DFT results

MACE-MPA-0 (machine-learned potential) run on AgInSSe (I2₁2₁2₁) finished: mean atomic volume = 27 Å3/atom
rev-vdW-DF2 run on Ti₄CN (I4̄m2), ε_biax = +1% in the (001) plane finished: density of states within about 0.2 eV of the Fermi energy = 0.549 states/eV per atom
PBE run on AgNiAsCl (R3m), ε_biax = -0.8% in the (0001) plane finished: mean atomic volume = 19 Å3/atom
PET-OMat-S (machine-learned potential) run on TaNbV₂N₄ (Pmm2), ε_biax = +3% in the (001) plane finished: strain energy per atom = 39.57 meV per atom, average in-plane stress (σxx + σyy)/2 (tensile > 0) = 20.34 GPa
rev-vdW-DF2 run on Mo₄SSeTe₆ (P3m1) finished: a = 3.458 Å, unit-cell parameter c = 27.45 Å, mass density = 7.362 g cm⁻³, nearest-neighbor distance averaged over all atoms = 2.653 Å
PBEsol run on HfZrSn₂O₈ (I4̄) finished: ΔHf = -2.6 eV atom⁻¹
PET-OMAD-S (machine-learned potential) run on Ba2TiSnO6 (P4/mmm), +3% biaxial strain in the (001) plane, other dimensions held finished: strain energy per atom = 25.56 meV per atom, average in-plane stress (σxx + σyy)/2 (tensile > 0) = 9.461 GPa
LDA run on LiCrNbO₄ (P4₃22) (remark: doubtful: it includes the strain energy of another functional's geometry) finished: ΔHf = -2.5 eV atom⁻¹